Calculated properties

1. Cu-Rh compound CuRh<sub>3</sub> [P4/mmm]: DFT (LDA) DOS near E<sub>F</sub> (about ±0.2 eV) 1.053 states/eV per atom, mean magnitude of the group velocity on the Fermi surface 3.776 10⁵ m/s
2. zirconium molybdenum nitride ZrMoN [P4/nmm], -1% uniaxial strain along [110]: DFT-PBEsol DOS near E<sub>F</sub> (about ±0.2 eV) 0.421 states/eV per atom, isotropically averaged Drude plasma energy 5.172 eV, product of resistivity and electron mean free path, averaged over directions 11.57 10⁻¹⁶ Ω m², strain energy E<sub>s</sub> 2.002 meV per atom, longitudinal stress in uniaxial tension (+) or compression (−) -4.894 GPa
3. La-Cu-In compound La<sub>4</sub>CuIn<sub>3</sub> [Pmm2], +1% uniaxial strain along [010]: vdW-DF3-opt1 DOS near E<sub>F</sub> (about ±0.2 eV) 1.037 states/eV per atom, strain energy E<sub>s</sub> 0.192 meV per atom, longitudinal stress in uniaxial tension (+) or compression (−) 0.301 GPa
4. strontium manganese lead germanide Sr<sub>2</sub>Mn<sub>4</sub>PbGe<sub>3</sub> [Amm2]: DFT (r2SCAN) (remark: doubtful: it relaxed to a cell whose proportions differ from the given one's by over 8%) DOS near E<sub>F</sub> (about ±0.2 eV) 0.320 states/eV per atom, spin polarization near the Fermi level 16.71 %, G<sub>VRH</sub> 35.60 GPa, E<sub>Hill</sub> 87.38 GPa, maximum spin magnetic moment on a single atom 4.060 μB, polycrystalline Poisson's ratio ν (Hill average) 0.227
5. vanadium molybdenum nitride VMoN<sub>2</sub> [P-3m1]: DFT (r2SCAN) DOS near E<sub>F</sub> (about ±0.2 eV) 0.477 states/eV per atom, mean magnitude of the group velocity on the Fermi surface 4.927 10⁵ m/s, isotropically averaged Drude plasma energy 6.359 eV, Drude ħω_p (ab-plane component) 6.791 eV, intraband plasma energy for polarisation parallel to the c axis 5.391 eV, product of resistivity and electron mean free path, averaged over directions 7.132 10⁻¹⁶ Ω m²
6. Ca3CuAl3Sn2 [P-62m]: DFT (r2SCAN) DOS near E<sub>F</sub> (about ±0.2 eV) 0.248 states/eV per atom
7. Ga<sub>2</sub>Al<sub>2</sub>AsBi<sub>3</sub> [P3m1], on the lattice of Ga2Al2AsSb3: LAK DOS near E<sub>F</sub> (about ±0.2 eV) 0.045 states/eV per atom
8. scandium hafnium nitride Sc<sub>2</sub>Hf<sub>3</sub>N<sub>4</sub> [P-3m1]: r2SCAN+rVV10 (remark: doubtful: the k-mesh, or the interpolation on it, may be too coarse) DOS near E<sub>F</sub> (about ±0.2 eV) 0.279 states/eV per atom
9. Pb<sub>2</sub>Ge<sub>3</sub>C [Cm], on the lattice of Sn2Ge3C: DFT-PBEsol DOS near E<sub>F</sub> (about ±0.2 eV) 0.119 states/eV per atom
10. Ca-Y-Ga compound Ca<sub>2</sub>YGa<sub>3</sub> [P4/mmm]: DFT-PBEsol DOS near E<sub>F</sub> (about ±0.2 eV) 0.429 states/eV per atom, G<sub>VRH</sub> 35.50 GPa, E<sub>Hill</sub> 85.94 GPa, second-order elastic constant C<sub>11</sub> 78.14 GPa, second-order elastic constant C<sub>12</sub> 36.05 GPa, second-order elastic constant C<sub>13</sub> 34.81 GPa
11. gold indium bismuth antimonide Au<sub>2</sub>In<sub>2</sub>BiSb [P-4m2], +1% biaxial strain in the (001) plane: SCAN+rVV10 DOS near E<sub>F</sub> (about ±0.2 eV) 0.314 states/eV per atom, strain energy E<sub>s</sub> 2.160 meV per atom, direction-averaged in-plane stress σ<sub>ip</sub> (positive for tension) 0.958 GPa
12. Ni<sub>3</sub>SbSn<sub>2</sub> [P6/mmm]: DFT (r2SCAN) DOS near E<sub>F</sub> (about ±0.2 eV) 0.647 states/eV per atom, isotropically averaged Drude plasma energy 5.227 eV, Drude ħω_p (ab-plane component) 4.602 eV, intraband plasma energy for polarisation parallel to the c axis 6.293 eV, product of resistivity and electron mean free path, averaged over directions 10.20 10⁻¹⁶ Ω m², bulk resistivity × MFP, basal plane 11.40 10⁻¹⁶ Ω m²